{"compound": "Al2O3 on Ga-terminated GaAs(001)", "system": "Ga atom (bonded to 1 O at 1.86 Å, 1 Cl at 2.22 Å and 2 As at 2.41 to 2.42 Å; bonded to the added Cl; 0.8 Å into the GaAs from the interface) at a Ga dangling bond (backed by two As and one O) with added Cl (charge 0; 0.2 Å into the GaAs from the interface) in a stack", "method": "r2SCAN ΔSCF on HSE06 geometries", "remark": "atoms' shifts narrowly missed their lab check; one small model of the interface", "core-level Ga 2p binding-energy shift (relative to the same atom without the defect) [eV]": 0.44}
{"compound": "amorphous In-Ga oxide (In:Ga = 1:2)", "system": "Ga atom (neighbours O at 1.83, 1.96, 2.05 and 2.07 Å; H at 1.68 Å; nearest metal Ga at 2.94 Å; 1.68 Å from the defect) at an O vacancy holding two H (charge 0; as two H on metals; the missing O was bonded to 1 In and 2 Ga; nearest metals Ga at 2.0 Å, Ga at 2.2 Å, In at 2.3 Å, Ga at 2.8 Å and Ga at 3.5 Å)", "method": "r2SCAN ΔSCF", "remark": "not checked against measurements; a learned potential made the glass", "core-level Ga 2p binding-energy shift (relative to its element's mean in the defect-free film) [eV]": -0.06}
{"compound": "SiO2/GaN (polar faces)", "system": "Ga atom (bonded to 3 N at 1.97 to 2.00 Å and 1 Ga at 2.66 Å; 1.8 Å from the defect's centre; 3.6 Å into the GaN from the interface at the Ga face (0001) of GaN) at an N vacancy (charge -1; 3.9 Å into the GaN from the interface at the Ga face (0001) of GaN) in a stack", "method": "PBEsol ΔSCF on HSE06 geometries", "remark": "atoms' shifts narrowly missed their lab check; one small model of the interface", "core-level Ga 2p binding-energy shift (relative to the same atom without the defect) [eV]": -0.69, "initial-state part of the Ga 2p shift (relative to the same atom without the defect) [eV]": -0.22, "final-state (screening) part of the Ga 2p shift (relative to the same atom without the defect) [eV]": -0.47}
{"compound": "amorphous Ga-Zn mixed oxide with a molar Ga-to-Zn ratio of 2:1", "system": "Ga atom (neighbours O at 1.84, 1.88 and 1.94 Å; H at 1.60 Å; nearest metal Ga at 2.86 Å; 1.6 Å from the defect) at an O vacancy holding two H (charge 0; as two H on metals; the missing O was bonded to 2 Ga and 1 Zn; nearest metals Ga at 2.0 Å, Zn at 2.0 Å, Ga at 2.3 Å, Ga at 3.2 Å and Ga at 3.2 Å)", "method": "LAK ΔSCF on r2SCAN geometries", "remark": "not checked against measurements; a learned potential made the glass", "core-level Ga 2p binding-energy shift (relative to its element's mean in the defect-free film) [eV]": 0.29}
{"compound": "amorphous 3:2:1 indium-gallium-zinc oxide", "system": "Ga atom (neighbours O at 1.81, 1.83, 1.87 and 1.99 Å; nearest metal In at 3.04 Å), quenched, defect-free, sample ID 3", "method": "LAK ΔSCF on r2SCAN geometries", "remark": "not checked against measurements; a learned potential made the glass", "core-level Ga 2p binding-energy shift (relative to its element's mean in the defect-free film) [eV]": 0.32}
{"compound": "InGaZnO4 with an amorphous structure", "system": "Ga atom (with a share of the trapped electrons; neighbours O at 1.83, 1.86 and 1.87 Å; nearest metal In at 2.75 Å; 1.43 Å from the defect) at an O vacancy with one H 4.0 Å away (charge -1; as H on metal; the missing O was bonded to 1 In, 1 Ga and 1 Zn; the metals nearest to the vacant site are Ga at 1.4 Å, In at 1.7 Å, Zn at 2.2 Å, Zn at 3.3 Å and In at 3.5 Å)", "method": "r2SCAN ΔSCF", "remark": "not checked against measurements; a learned potential made the glass; metals trap two of the electrons, and in HSE06 such forms are almost never as stable as charge +1; without the cell's charged background, about 0.2 eV higher per unit of positive charge", "core-level Ga 2p binding-energy shift (relative to its element's mean in the defect-free film) [eV]": -0.51}
{"compound": "β-gallium oxide", "space_group": "C2/m", "system": "complex of a Ti-for-Ga substitution and an O self-interstitial, charge +1, on the Ga site with 6 O at 1.94 to 2.07 Å and the O site with 3 Ga at 1.84 to 1.94 Å, atom: Ga with 5 O at 1.81 to 2.08 Å, 2.1 Å from the defect", "method": "r2SCAN ΔSCF", "remark": "such values missed their lab check, which had only other elements", "core-level Ga 2p binding-energy shift (relative to the same site in the perfect crystal) [eV]": 0.83, "core-level Ga 2p binding-energy shift (relative to the mean over Ga's sites in the perfect crystal) [eV]": 0.87, "initial-state part of the Ga 2p shift (relative to the same site in the perfect crystal) [eV]": 0.81, "final-state (screening) part of the Ga 2p shift (relative to the same site in the perfect crystal) [eV]": 0.02}
{"compound": "amorphous 1:2:1 indium-gallium-zinc oxide", "system": "metal atom (of those within 4 Å) whose 1s level changes most at an O vacancy (charge +2)", "method": "LAK ΔSCF on r2SCAN geometries", "remark": "not checked against measurements; a learned potential made the glass; without the cell's charged background, about 0.2 eV higher per unit of positive charge; some sites aren't minima in HSE06; some sites include a lasting rearrangement of the glass", "core-level Ga 2p binding-energy shift (relative to its element's mean in the defect-free film, mean over 16 sites where that is Ga) [eV]": 0.59, "core-level Ga 2p binding-energy shift (relative to its element's mean in the defect-free film, lowest of 16 sites where that is Ga) [eV]": 0.09, "core-level Ga 2p binding-energy shift (relative to its element's mean in the defect-free film, highest of 16 sites where that is Ga) [eV]": 1.13, "core-level Ga 2p binding-energy shift (relative to its element's mean in the defect-free film, mean over the 12 sites where it's bonded to 4 O) [eV]": 0.57, "core-level Ga 2p binding-energy shift (relative to its element's mean in the defect-free film, mean over the 3 sites where it's bonded to 5 O) [eV]": 0.47, "core-level In 3d binding-energy shift (relative to its element's mean in the defect-free film, mean over 6 sites where that is In) [eV]": 0.38}